Calculated properties

| Crystal | Symmetry | Case | Functional | Remark | Result | measured |
|---|---|---|---|---|---|---|
| wurtzite gallium monophosphide | - | +1.6% biaxial strain in the (10-10) plane, other dimensions held | PBE | - | orientationally averaged effective hole mass (harmonic average) 0.221 mₑ; energy difference ΔE with respect to the unstrained lattice 5.733 meV atom⁻¹; average in-plane stress (tensile positive) 2.854 GPa | unstrained GaP (F-43m): hole mass 0.6 m_e (single value) |
| AlB₅N₆ | #189 | +3% uniaxial strain along [1-100] | LDA | doubtful | orientationally averaged effective hole mass (harmonic average) 1.042 mₑ | - |
| Sn₂ZrHfS₈ | #156 | +0.8% biaxial strain in the (0001) plane | LDA | - | orientationally averaged effective hole mass (harmonic average) 0.749 mₑ; energy difference ΔE with respect to the unstrained lattice 1.199 meV atom⁻¹; average in-plane stress (tensile positive) 1.290 GPa | - |
| Ga₂AlN₃ | #9 | -1% uniaxial strain along [100] | PBEsol | - | orientationally averaged effective hole mass (harmonic average) 0.521 mₑ; energy difference ΔE with respect to the unstrained lattice 1.031 meV atom⁻¹; uniaxial stress (tension positive) -2.885 GPa | - |
| SiO₂ (silicon(IV) oxide) | #15 | -4.5% uniaxial strain along [010], other dimensions held | PBEsol | doubtful | orientationally averaged effective hole mass (harmonic average) 3.665 mₑ | - |
| Si₂CN₄ | #41 | +3.6% biaxial strain in the (001) plane | PBE+D3(BJ) | - | orientationally averaged effective hole mass (harmonic average) 1.596 mₑ | - |
| TiO₂ (titanium(IV) oxide) | #152 | - | PBE+U | doubtful | orientationally averaged effective hole mass (harmonic average) 1.721 mₑ | TiO2 (anatase, I41/amd): hole mass 0.8 m_e (298 K) |
| Hf2ZrS6 | R-3 | +2.25% biaxial strain in the (0001) plane, other dimensions held | PBE+D3(BJ) | - | orientationally averaged effective hole mass (harmonic average) 0.732 mₑ; energy difference ΔE with respect to the unstrained lattice 10.74 meV atom⁻¹; average in-plane stress (tensile positive) 3.501 GPa | - |
| Hf₂Si₃C₅ | #160 | +3% biaxial strain in the (0001) plane | PBE | - | orientationally averaged effective hole mass (harmonic average) 0.660 mₑ; energy difference ΔE with respect to the unstrained lattice 22.81 meV atom⁻¹; average in-plane stress (tensile positive) 9.142 GPa | - |
| Sr₂AlTaO₆ (strontium aluminum tantalate) | #123 | +1.5% biaxial strain in the (110) plane | rev-vdW-DF2 | doubtful | orientationally averaged effective hole mass (harmonic average) 1.271 mₑ | - |
| MgPbLi₂P₂O₈ | #147 | on the lattice of Li2BaMgP2O8 | PBE | doubtful | orientationally averaged effective hole mass (harmonic average) 4.553 mₑ | - |
| SnLiKN₂ | #115 | +0.5% biaxial strain in the (100) plane | PBEsol | - | orientationally averaged effective hole mass (harmonic average) 1.842 mₑ; energy difference ΔE with respect to the unstrained lattice 0.238 meV atom⁻¹; average in-plane stress (tensile positive) 0.603 GPa | - |